[DFT-r2SCAN] In2Ir3Nb (P4/mmm): interband ε2 (3 eV) = 14, interband ε2 (5 eV) = 11
[DFT-r2SCAN] AgCo4Hf (F-43m): interband ε2 (0.5 eV) = 67, interband ε2 (0.75 eV) = 75, interband ε2 (1 eV) = 63, interband ε2 (1.25 eV) = 27, interband ε2 (1.5 eV) = 35, interband ε2 (2 eV) = 20
[DFT-r2SCAN] Rh2S2Y7 (Imm2): interband ε2 (3 eV) = 10, interband ε2 (5 eV) = 7.4
[DFT-r2SCAN] Au3LaSn2 (Immm): interband ε2 (0.5 eV) = 68, interband ε2 (0.75 eV) = 46, interband ε2 (1 eV) = 45, interband ε2 (1.25 eV) = 49, interband ε2 (1.5 eV) = 38, interband ε2 (2 eV) = 18
[DFT-r2SCAN] Ti6AlSn (P-6m2): interband ε2 (3 eV) = 14, interband ε2 (5 eV) = 7.6
[DFT-r2SCAN] Au4BaIn2Mg (R-3m): interband ε2 (0.5 eV) = 53, interband ε2 (0.75 eV) = 33, interband ε2 (1 eV) = 32, interband ε2 (1.25 eV) = 28, interband ε2 (1.5 eV) = 22, interband ε2 (2 eV) = 22
[DFT-r2SCAN] BaGe2Ni2 (C2/m): interband ε2 (0.5 eV) = 21, interband ε2 (0.75 eV) = 18, interband ε2 (1 eV) = 19, interband ε2 (1.25 eV) = 29, interband ε2 (1.5 eV) = 22, interband ε2 (2 eV) = 13
[DFT-r2SCAN] HfZr2TiO (P4/mmm): interband ε2 (0.5 eV) = 48, interband ε2 (0.75 eV) = 26, interband ε2 (1 eV) = 24, interband ε2 (1.25 eV) = 31, interband ε2 (1.5 eV) = 30, interband ε2 (2 eV) = 27
[DFT-r2SCAN] Ti6MoIr5 (Cmmm): interband ε2 (3 eV) = 21, interband ε2 (5 eV) = 14
[r2SCAN+rVV10] La6ZnN2 (I4/mmm): interband ε2 (3 eV) = 6.4, interband ε2 (5 eV) = 5.9
[DFT-r2SCAN] Nb2Ru3Sn (Cmmm): interband ε2 (0.5 eV) = 33, interband ε2 (0.75 eV) = 22, interband ε2 (1 eV) = 17, interband ε2 (1.25 eV) = 18, interband ε2 (1.5 eV) = 23, interband ε2 (2 eV) = 38
[r2SCAN+rVV10] BaMgPd (Cmcm): interband ε2 (0.5 eV) = 44, interband ε2 (0.75 eV) = 40, interband ε2 (1 eV) = 38, interband ε2 (1.25 eV) = 24, interband ε2 (1.5 eV) = 14, interband ε2 (2 eV) = 8.4
[DFT-r2SCAN] GeMgRu (P4/nmm): interband ε2 (0.5 eV) = 9.7, interband ε2 (0.75 eV) = 11, interband ε2 (1 eV) = 14, interband ε2 (1.25 eV) = 18, interband ε2 (1.5 eV) = 31, interband ε2 (2 eV) = 22
[DFT-r2SCAN] CaPdY (I4mm): interband ε2 (0.5 eV) = 47, interband ε2 (0.75 eV) = 22, interband ε2 (1 eV) = 21, interband ε2 (1.25 eV) = 28, interband ε2 (1.5 eV) = 18, interband ε2 (2 eV) = 7.9
[DFT-r2SCAN] Ag2AlLaMg (I-4m2): interband ε2 (3 eV) = 7.6, interband ε2 (5 eV) = 5.7
[DFT-r2SCAN] Mg4Cu2In5 (P2/m): interband ε2 (0.5 eV) = 158, interband ε2 (0.75 eV) = 94, interband ε2 (1 eV) = 74, interband ε2 (1.25 eV) = 51, interband ε2 (1.5 eV) = 31, interband ε2 (2 eV) = 16
[DFT-r2SCAN] BiS2Se3Y6 (C2/m): interband ε2 (3 eV) = 4.5, interband ε2 (5 eV) = 7.3
[DFT-r2SCAN] Ag3CuY2 (P4mm): interband ε2 (3 eV) = 8.4, interband ε2 (5 eV) = 5.8
[DFT-r2SCAN] C3NbTa2 (Immm): interband ε2 (0.5 eV) = 88, interband ε2 (0.75 eV) = 27, interband ε2 (1 eV) = 16, interband ε2 (1.25 eV) = 11, interband ε2 (1.5 eV) = 9.6, interband ε2 (2 eV) = 8.5
[DFT-r2SCAN] CaIrSnZn (C2/m): interband ε2 (0.5 eV) = 49, interband ε2 (0.75 eV) = 29, interband ε2 (1 eV) = 27, interband ε2 (1.25 eV) = 24, interband ε2 (1.5 eV) = 23, interband ε2 (2 eV) = 10
[r2SCAN+rVV10] InRb2Sb2Sr (Ibam): interband ε2 (0.5 eV) = 1.3, interband ε2 (0.75 eV) = 0.33, interband ε2 (1 eV) = 3.1, interband ε2 (1.25 eV) = 6.3, interband ε2 (1.5 eV) = 5.1, interband ε2 (2 eV) = 9.5
[DFT-r2SCAN] Ge3NiSr2 (Pmm2): interband ε2 (0.5 eV) = 14, interband ε2 (0.75 eV) = 15, interband ε2 (1 eV) = 17, interband ε2 (1.25 eV) = 13, interband ε2 (1.5 eV) = 15, interband ε2 (2 eV) = 14
[DFT-r2SCAN] GaSi3Zr5 (P6_3/mcm): interband ε2 (3 eV) = 14, interband ε2 (5 eV) = 12
[DFT-r2SCAN] Al5Sc4Y (P4/mmm): interband ε2 (0.5 eV) = 13, interband ε2 (0.75 eV) = 14, interband ε2 (1 eV) = 20, interband ε2 (1.25 eV) = 27, interband ε2 (1.5 eV) = 36, interband ε2 (2 eV) = 29
[DFT-r2SCAN] Hf2Pd9Te (P4/mmm): interband ε2 (0.5 eV) = 25, interband ε2 (0.75 eV) = 24, interband ε2 (1 eV) = 19, interband ε2 (1.25 eV) = 20, interband ε2 (1.5 eV) = 22, interband ε2 (2 eV) = 26
[DFT-r2SCAN] YRu2P2 (I4/mmm): interband ε2 (3 eV) = 13, interband ε2 (5 eV) = 11
[r2SCAN+rVV10] CaSbSn (Cmcm): interband ε2 (3 eV) = 6.6, interband ε2 (5 eV) = 6.1
[DFT-r2SCAN] Ag3TeS3 (P21/m): interband ε2 (0.5 eV) = 5.1, interband ε2 (0.75 eV) = 5.7, interband ε2 (1 eV) = 7.1, interband ε2 (1.25 eV) = 6.4, interband ε2 (1.5 eV) = 6.8, interband ε2 (2 eV) = 8.2
[DFT-r2SCAN] CoEuH6Na (F-43m): interband ε2 (0.5 eV) = 9.4, interband ε2 (0.75 eV) = 4.3, interband ε2 (1 eV) = 2.1, interband ε2 (1.25 eV) = 1.3, interband ε2 (1.5 eV) = 1.1, interband ε2 (2 eV) = 0.76
[DFT-r2SCAN] S3Sc3Se (I4_132): interband ε2 (0.5 eV) = 8.2, interband ε2 (0.75 eV) = 1.6, interband ε2 (1 eV) = 0.67, interband ε2 (1.25 eV) = 0.65, interband ε2 (1.5 eV) = 0.86, interband ε2 (2 eV) = 1.5
[r2SCAN+rVV10] PSr2Zn (Amm2): interband ε2 (0.5 eV) = 4.1, interband ε2 (0.75 eV) = 4.7, interband ε2 (1 eV) = 5.3, interband ε2 (1.25 eV) = 3.8, interband ε2 (1.5 eV) = 4.5, interband ε2 (2 eV) = 9.3
[DFT-r2SCAN] PtTa2Ti (Ama2): interband ε2 (3 eV) = 15, interband ε2 (5 eV) = 11